Computed values

At the r²SCAN+rVV10//rev-vdW-DF2 level, surface decomposition of CH2CHC* to CHCHC* + H* on the Al termination of θ-CuAl2(001) (remark: not checked against measurements) shows a reaction energy (each species adsorbed separately) of 0.73 eV.
According to HSE06-D3(BJ)//r²SCAN+rVV10, the reaction [CHO2]* + Ru(tmm)(CO)3 → [CHO2]Ru(tmm)(CO)2* + CO (Ru(tmm)(CO)3 = tricarbonyl(trimethylenemethane)ruthenium) at a full inhibitor layer of HCOOH (bound by HCOOH + OH* → CHO2* + H2O; 4.1 per nm²), less one molecule per cell, on non-crystalline SiO2 with 4.1 surface OH groups per square nanometer (lateral cell area: 1.45 nm²) (remark: not checked against measurements; one patch of a glass that a learned potential made; the slab has a lower form) has a reaction energy (from the separated reactants to the adsorbed products) of 0.65 eV and a reaction energy (from the separated reactants to the separated products) of 0.82 eV.
At the r²SCAN+rVV10 level, the reaction Si-OH + H2O → Si-OH + H2O of one molecule with one Si-OH bond in a-SiO2 with OH:Si = 1:6 (Si36O75H6 cell) (at one 1.62 Å bond in a linkage with Si–O–H angle 114°, chosen for a low saddle-point energy, nearest neighbours 4 O for the attacked Si and 1 H plus 1 Si for the leaving O) (remark: barely checked against measurements; the glass is a bond-switching model; probably about 0.2 eV too low, to judge by coupled cluster on molecules; the highest of 2 saddles) shows a transition-state energy (relative to the free gas and the empty glass) of 0.62 eV and an activation barrier (from the molecule's lowest state beside the bond) of 1.46 eV.
According to r²SCAN+rVV10, wurtzite AlN co-doped with Zn (33.3% of cation sites) and Ta (16.7% of cation sites) (zero pressure, single Al24Zn16Ta8N48 SQS realization, uniform (no nucleation or domain walls) switching through the layered hexagonal structure) (remark: this method missed its lab check; real films switch at far lower fields) has an intrinsic coercive field from the path's steepest slope (forward) of 13.7 MV/cm and an intrinsic coercive field from the path's steepest slope (backward) of 16.0 MV/cm.
At the harmonic transition-state theory on rev-vdW-DF2 level, SiH4(ad) → SiH3(ad) + H(ad) on Co/Si-terminated CoSi(100) precovered with 20.5 × 10¹⁴ Co atoms/cm² (simulation cell of 1.17 nm² in the surface plane) (remark: this method missed its lab check on clean surfaces' barriers; an adsorbed state may be short-lived; the barrier may be too low, as DFT didn't follow the whole path) shows a log10 of the backward rate constant in s⁻¹ (300 °C, per site at unit coverages) of 3.5.
At the r2SCAN level, a Si vacancy defect near the (001) Si/Si4O5N2 interface (Si side of interface 2, 5.0 Å in, site bound to 4 Si) (remark: one site in one model; one charge is only metastable; a nearby site is lower; a lower state of another sort isn't counted; the same calculation in HSE06 missed its lab check) shows a transition level above valence band of Si (+2/0) of -0.29 eV and a transition level above valence band of Si (+1/0) of -0.30 eV.
According to r²SCAN+rVV10//rev-vdW-DF2, the fragmentation of adsorbed Al(C2H5)3 into Al(C2H5)2 and C2H5 adspecies on Al-terminated Al3Ta(110) (remark: this method puts whole depositions too far uphill) has a reaction energy (each species adsorbed separately) of 0.28 eV.
According to LDA on r²SCAN+rVV10 geometries, the 180° domain wall parallel to (11-20) in Al0.875Sc0.125N (wurtzite, P6_3mc) (armchair 180° wall, one random site decoration, 240 sites) (remark: not checked against measurements) has a wall energy of 267 mJ/m² and a mean barrier for the wall to move one step, held flat of 256 mJ/m².
According to transition-state theory on optB88-vdW//r²SCAN+rVV10, the reaction Ru(tmm)(CO)3 → C7H5O3Ru* + H* (by C-H scission; Ru(tmm)(CO)3 = tricarbonyl(trimethylenemethane)ruthenium) at a full inhibitor layer of butanethiol (bound by BuSH → C4H9S* + ½ H2; 6.1 per nm²) on bare Co(0001) slab (supercell area 1.47 nm², p_gas = 10 Pa) (remark: not checked against measurements; from a constrained structure, not a true saddle; the inhibitors move aside, over an unknown barrier; the top may be a constrained point on the way into the layer; with estimated vibrations) has a Arrhenius activation energy of the reaction from the adsorbed state (250 °C) of 6.73 eV, a log10 of the rate constant of the reaction from the adsorbed state in s⁻¹ (250 °C) of -52.4 and a log10 of the reaction probability per collision (250 °C) of -67.4.
According to r²SCAN+rVV10, the reaction Si-O + NH3 → Si-NH2 + H-O of one molecule with one Si-O bond in Si2N2O with an amorphous structure (for one 1.63 Å Si–O bond selected for low transition-state energy, attacked Si coordinated by 3 O and 1 N, leaving O by 2 Si, Si–O–Si angle 120°) (remark: not checked against measurements; a learned potential made the glass) has an energy of the molecule beside the bond before it reacts (relative to the free gas and the empty glass) of -1.04 eV.
According to RPBE//r²SCAN+rVV10, the reaction Zr(C2H5)3* + F* + C2H6(g) → Zr(C2H5)4* + HF(g) at a top Zr atom (originally bonded to 6 F) on (100)-oriented β-ZrF4 surface (lateral cell area of 1.54 nm²) (remark: not checked against measurements) has a reaction energy of the ligand's uptake of 3.70 eV.
At the HSE06 on r²SCAN geometries level, the 28 In atoms in amorphous 2:1:2 indium-gallium-zinc oxide (no defects, quench #2) (remark: such values missed their lab check, which had only other elements; a learned potential made the glass) shows a mean size of the quadrupole coupling C_Q of ¹¹⁵In (over all) of 215 MHz, a mean size of the quadrupole coupling C_Q of ¹¹⁵In (over the 9 bonded to 5 O) of 203 MHz and a mean size of the quadrupole coupling C_Q of ¹¹⁵In (over the 17 bonded to 6 O) of 212 MHz.
At the LAK on r²SCAN+rVV10 geometries level, MoTe2 (2H polytype, P63/mmc) containing 5.4×10²⁰ As atoms per cm³ on 2.08% of its Te lattice sites (bulk layered compound, periodic impurities in the neutral charge state, lattice vectors from r2SCAN+rVV10 before doping, SOC off) (remark: the same calculation in HSE06 missed its lab check) shows an optical effective mass along c (undoped host with as many holes in rigid bands) of 1.98 m_e and an optical effective mass perpendicular to c (undoped host with as many holes in rigid bands) of 0.984 m_e.
At the ωB97X-D3(BJ) level, gaseous SiCpF3 (name: (cyclopentadienyl)trifluorosilane) shows a zero-point energy of 2.561 eV.
According to rev-vdW-DF2, Hdmpd adsorbed on Ru(0001) (Hdmpd: 2,4-dimethyl-1,3-pentadiene) (remark: this method missed its lab check on binding energies) has a harmonic free energy of adsorption at 10 Pa (200 °C) of -1.12 eV, a harmonic free energy of adsorption at 10 Pa (300 °C) of -0.80 eV and a harmonic free energy of adsorption at 10 Pa (400 °C) of -0.50 eV.
At the r²SCAN on HSE06 geometries level, the complex formed by a chromium interstitial and a substitutional carbon impurity in diamond cubic silicon (Fd-3m, cubic) (charge 0, spin 2, about Cs symmetry, nucleus: Si with 4 Si at 2.36 Å, 3.3 Å from the atom with the most spin) shows a net spin on the atom (in its Voronoi cell) of 0.018 electrons.
According to transition-state theory on ωB97M(2)//PBE0-D3(BJ), the gas-phase reaction BiH2(hmds) → BiH + SiMe3(NHSiMe3) (hmds: bis(trimethylsilyl)amido) (remark: not checked against measurements; the products need a change of spin) has a log10 of the high-pressure rate constant in s⁻¹ (200 °C) of -2.4, a log10 of the high-pressure rate constant in s⁻¹ (300 °C) of 0.4 and a log10 of the high-pressure rate constant in s⁻¹ (400 °C) of 2.3.
According to r²SCAN+rVV10//rev-vdW-DF2, BH2OC(CF3)(CHC(CF3)(O))* → BHOC(CF3)(CHC(CF3)(O))* + H* on Cu(111) (remark: the same calculation in rev-vdW-DF2 missed its lab check) has an activation barrier from the adsorbed reactant of 0.28 eV and an energy of the transition state relative to the gas-phase reactant of -0.67 eV.
According to r2SCAN, nickel monoaluminide (Pm-3m, cubic) (isotropic in-plane tensile strain, (111) orientation, out-of-plane lattice spacing optimized) (remark: past the first instability in r2SCAN) has a strain normal to the plane (at 10% biaxial strain) of -3.1 %, a strain normal to the plane (at 12% biaxial strain) of -3.6 %, a strain normal to the plane (at 14% biaxial strain) of -3.9 %, a strain normal to the plane (at 16% biaxial strain) of -4.2 %, a strain normal to the plane (at 18% biaxial strain) of -4.5 % and a strain normal to the plane (at 20% biaxial strain) of -4.7 %.
At the r2SCAN level, Ge on Hf's site in HfZrO4 (Pc) (polar orthorhombic phase, Hf and Zr in alternate (001) planes, charge 0) (remark: such values missed their lab check, which had only other elements; the frozen core may make Hf's shifts 10 to 20% too large) shows an initial-state Hf 4f binding-energy shift from the perfect crystal (one atom 3.5 Å from the defect's centre) of 0.03 eV, an initial-state Hf 4f binding-energy shift from the perfect crystal (one atom 3.6 Å from the defect's centre) of -0.04 eV and an initial-state Hf 4f binding-energy shift from the perfect crystal (one atom 3.7 Å from the defect's centre) of -0.30 eV.
According to DD-PBE0 on HSE06 geometries, a zinc-for-aluminum substitution in α-alumina (charge 0, spin 1/2, about C1 symmetry, nucleus: Al with 6 O at 1.85 to 1.96 Å, 1.89 Å from the atom with the most spin) (remark: the isotropic part lacks core polarization) has an isotropic ²⁷Al hyperfine coupling a of -12.8 MHz and an axial ²⁷Al hyperfine coupling b (A∥ = a + 2b) of 0.55 MHz.
At the HSE06 ΔSCF on r²SCAN geometries level, an O atom (of a hydroxyl; neighbours In at 2.27 Å (which has 6 O), In at 2.31 Å (5 O), In at 2.41 Å (5 O); H at 0.979 Å; 0.98 Å from the defect) at interstitial H (charge -1; as a hydroxyl; nearest metals In at 2.6 Å, In at 2.7 Å, In at 2.7 Å, Zn at 2.9 Å and Zn at 3.1 Å) in amorphous In-Zn oxide (In:Zn = 1:1) (remark: a learned potential made the glass; metals trap two of the electrons, and in HSE06 such forms are almost never as stable as charge +1; includes a lasting rearrangement of the glass; without the cell's charged background, about 0.2 eV higher per unit of positive charge) shows a core-level O 1s binding-energy shift (relative to its element's mean in the defect-free film) of 1.66 eV.
At the RPBE//r²SCAN+rVV10 level, the reaction Ga* + 3 F* + 3 iPrOH(g) → Ga vacancy + Ga(OiPr)3(g) + 3 HF(g) at a top Ga atom (originally bonded to 3 F and 2 O) on fluorinated β-Ga2O3(010) with 11.6 F/nm² (lateral cell area of 1.37 nm²) (remark: r2SCAN+rVV10 missed its lab check on which materials etch; the surface is metastable, as it has a lower form) shows an overall reaction energy per atom removed of 3.21 eV.
According to HSE06 on r²SCAN geometries, an O atom (bonded to 3 In and 1 Ga; 3.94 Å from the defect) at interstitial H (charge +1; as a hydroxyl; nearest metals Ga at 2.3 Å, In at 2.5 Å, In at 2.8 Å, In at 3.1 Å and Zn at 3.2 Å) in a-InGaZnO4 (cooling rate 3 K/ps) (remark: such values missed their lab check; a learned potential made the glass) has a quadrupole coupling C_Q of ¹⁷O of 3.01 MHz.